First-principles data

Q: What does rev-vdW-DF2 give for monoclinic BiGaO3 (Cm)?
A: The net magnetic moment μ is 0.00 Bohr magnetons per atom.

Task: estimate the r2SCAN meta-GGA result for tetragonal BaLaO4Sb (I4mm).
Answer: net magnetic moment μ 0.00 Bohr magnetons per atom

Task: estimate the HSE06+D3 result for LuBr2Cl (C2/m).
Answer: net magnetic moment μ 0.00 Bohr magnetons per atom

Q: What does r2SCAN meta-GGA give for alpha-zirconium?
A: The net magnetic moment μ is 0.00 Bohr magnetons per atom.

Q: What does r2SCAN+U give for monoclinic CoNiO5Sr3 (C2/c)?
A: The net magnetic moment μ is 0.00 Bohr magnetons per atom.

Task: estimate the DFT (PBE) result for trigonal ClHf4N4Ti (P-3m1).
Answer: net magnetic moment μ 0.00 Bohr magnetons per atom

Q: What does r2SCAN+U give for rhombohedral Cr2MnNiO6 (R3)?
A: The net magnetic moment μ is 0.70 Bohr magnetons per atom.

Q: What does r2SCAN meta-GGA give for orthorhombic CrH7Li2 (Imm2)?
A: The net magnetic moment μ is 0.00 Bohr magnetons per atom.

Task: estimate the r2SCAN meta-GGA result for orthorhombic GaV (Pmma).
Answer: net magnetic moment μ 0.00 Bohr magnetons per atom

Q: What does r2SCAN meta-GGA give for tetragonal Au2MoNb2 (I4/mmm)?
A: The net magnetic moment μ is 0.00 Bohr magnetons per atom.

Task: estimate the r2SCAN+rVV10 result for monoclinic FO2U (P21/m).
Answer: net magnetic moment μ 0.00 Bohr magnetons per atom

Task: estimate the r2SCAN meta-GGA result for hexagonal Hg2Sr (P6/mmm).
Answer: net magnetic moment μ 0.00 Bohr magnetons per atom

Task: estimate the r2SCAN meta-GGA result for 2-manganese tetraphosphide (P-1).
Answer: net magnetic moment μ 0.00 Bohr magnetons per atom

Task: estimate the r2SCAN meta-GGA result for tetragonal GeNi2Zn2 (I4/mmm).
Answer: net magnetic moment μ 0.00 Bohr magnetons per atom

Q: What does HSE06 hybrid DFT give for CaWO4 (I41/amd)?
A: The net magnetic moment μ is 0.00 Bohr magnetons per atom.

Q: What does r2SCAN meta-GGA give for triclinic Si3H3OBr7·2H2O (P1)?
A: The net magnetic moment μ is 0.00 Bohr magnetons per atom.

Q: What does r2SCAN+U give for orthorhombic Ca7Fe2O9 (Imm2)?
A: The net magnetic moment μ is 0.00 Bohr magnetons per atom.

Q: What does r2SCAN meta-GGA give for SrLaBiCl2 (P3m1)?
A: The net magnetic moment μ is 0.00 Bohr magnetons per atom.

Q: What does r2SCAN meta-GGA give for hexagonal Co3HTa (P63/mmc) (remark: the magnetic order is undecided)?
A: The net magnetic moment μ is 0.00 Bohr magnetons per atom.

Task: estimate the r2SCAN+U+rVV10 result for orthorhombic Cl6CoCuTl2 (Cmc21).
Answer: net magnetic moment μ 0.20 Bohr magnetons per atom

Q: What does r2SCAN meta-GGA give for α-cadmium uranate?
A: The net magnetic moment μ is 0.00 Bohr magnetons per atom.

Task: estimate the r2SCAN meta-GGA result for monoclinic rhenium oxytrichloride (ReOCl3) (P2/m).
Answer: net magnetic moment μ 0.00 Bohr magnetons per atom

Q: What does r2SCAN meta-GGA give for MoSi2-type Ti2Zn?
A: The net magnetic moment μ is 0.00 Bohr magnetons per atom.

Task: estimate the DFT (PBE) result for orthorhombic Li2Mg2Te3 (Immm).
Answer: net magnetic moment μ 0.00 Bohr magnetons per atom

Task: estimate the r2SCAN+U result for Li2FeSiO4 (Imma).
Answer: net magnetic moment μ 0.00 Bohr magnetons per atom

Task: estimate the DFT (PBE) result for orthorhombic Cs2NaO4V (Cmc21).
Answer: net magnetic moment μ 0.00 Bohr magnetons per atom

Q: What does r2SCAN meta-GGA give for triclinic O6Ta3W (P-1)?
A: The net magnetic moment μ is 0.00 Bohr magnetons per atom.

Q: What does r2SCAN meta-GGA give for trigonal F6Na2Pu (P321) (remark: the magnetic order is undecided)?
A: The net magnetic moment μ is 0.44 Bohr magnetons per atom.

Q: What does r2SCAN meta-GGA give for orthorhombic KNiSe (Pnma)?
A: The net magnetic moment μ is 0.00 Bohr magnetons per atom.

Task: estimate the r2SCAN meta-GGA result for tetragonal LaMnSi3 (I4mm).
Answer: net magnetic moment μ 0.47 Bohr magnetons per atom

Q: What does r2SCAN+rVV10 give for rhombohedral BN5Sr2 (R-3m)?
A: The net magnetic moment μ is 0.00 Bohr magnetons per atom.

Q: What does r2SCAN+rVV10 give for tetragonal CdGa2Sb4Si (I-42m)?
A: The net magnetic moment μ is 0.00 Bohr magnetons per atom.